Computed values

Task: estimate the DFT-PBEsol result for Ni3PtSi2 in P4mm, No. 99.
Answer: mean density of states in a window of roughly ±0.2 eV centred on E_F 0.205 states/eV per atom, Voigt–Reuss–Hill shear modulus 64.61 GPa, E_VRH 176.6 GPa, second-order elastic constant C11 272.1 GPa, second-order elastic constant C12 202.4 GPa and second-order elastic constant C13 165.6 GPa

Q: What does LAK give for PdPtTa2 in Cmmm, No. 65 ((001) biaxial strain, ε = +1%)?
A: The mean density of states in a window of roughly ±0.2 eV centred on E_F is 0.606 states/eV per atom, the average electron speed at the Fermi level is 5.521 10⁵ m/s and the average in-plane stress (tensile positive) is 4.484 GPa.

Q: What does DFT-PBEsol give for MgWRu2 in P4/mmm?
A: The mean density of states in a window of roughly ±0.2 eV centred on E_F is 0.382 states/eV per atom, the average electron speed at the Fermi level is 4.292 10⁵ m/s, the Voigt–Reuss–Hill shear modulus is 103.2 GPa, the E_VRH is 262.2 GPa, the second-order elastic constant C11 is 335.5 GPa and the second-order elastic constant C12 is 168.6 GPa.

Q: What does MS-B86bl give for WAs2 in C2/m (+0.5% biaxial strain in the (001) plane)?
A: The mean density of states in a window of roughly ±0.2 eV centred on E_F is 0.376 states/eV per atom, the E_strain is 0.764 meV per atom and the average in-plane stress (tensile positive) is 1.491 GPa.

Q: What does DFT-HSE06 give for Ru5Ga in Cmmm (on the lattice of Fe5Ga)?
A: The mean density of states in a window of roughly ±0.2 eV centred on E_F is 0.709 states/eV per atom.

Q: What does WC give for ZnAg2Ti in I4/mmm, No. 139?
A: The mean density of states in a window of roughly ±0.2 eV centred on E_F is 0.518 states/eV per atom and the average electron speed at the Fermi level is 4.047 10⁵ m/s.

Task: estimate the DFT-r2SCAN result for Hf2MoSi6 in C222.
Answer: mean density of states in a window of roughly ±0.2 eV centred on E_F 0.225 states/eV per atom

Q: What does r²SCAN+D3(BJ)-ATM+SOC give for AgPtW in P4/nmm, No. 129 ((001) biaxial strain, ε = +1.2%)?
A: The mean density of states in a window of roughly ±0.2 eV centred on E_F is 0.393 states/eV per atom, the E_strain is 5.228 meV per atom and the average in-plane stress (tensile positive) is 4.309 GPa.

Q: What does DFT-HSE06 give for MgTi in P4/nmm, No. 129?
A: The mean density of states in a window of roughly ±0.2 eV centred on E_F is 0.347 states/eV per atom.

Task: estimate the DFT-HSE06 result for GaAlIn2N3P in Cm, No. 8.
Answer: mean density of states in a window of roughly ±0.2 eV centred on E_F 0.045 states/eV per atom

Q: What does r²SCAN+SOC give for Ag3Y2Ba in P4/mmm, No. 123?
A: The mean density of states in a window of roughly ±0.2 eV centred on E_F is 0.663 states/eV per atom.

Task: estimate the AM05+SOC result for MgSr2Ba in Fm-3m, No. 225 (remark: doubtful).
Answer: mean density of states in a window of roughly ±0.2 eV centred on E_F 0.955 states/eV per atom and average electron speed at the Fermi level 3.145 10⁵ m/s